[r²SCAN] La₄BiTe₃ in #65: atomic volume = 34.9 Å^3/atom